Task: estimate the RPBE at r2SCAN's lattice result for a complex of a N-on-O substitution and a C-on-O substitution in monoclinic zirconium oxide (space group P21/c, monoclinic) (net charge +2, oxygen site of coordination number 3, defect symmetry C1).
Answer: d(C–N) at the defect 1.240 Å

Task: estimate the r2SCAN+rVV10 result for a C atom (bonded to N and 3 C; one of 2 alike) of intact adsorbed SiH2(NHtBu)2 on pristine C54 TiSi2(001) (θ = 0.64 nm⁻²) (remark: the thin slab distorts; the surface is metastable, as it has a lower form; at best metastable, as a reacted form is lower).
Answer: d(C–N) 1.47 Å, smallest bonded C–C distance 1.53 Å, largest bond length d(C–C) 1.54 Å and vertical offset Δz from the highest non-H atom of the pre-adsorption surface 3.8 Å

Task: estimate the RPBE at r2SCAN's lattice result for C on O's site next to N on O's site in HfO2 (space group Pca21) (charge +3, at a 3-fold site of O, C1 symmetry) (remark: the structure may be metastable in r2SCAN).
Answer: d(C–N) at the defect 1.285 Å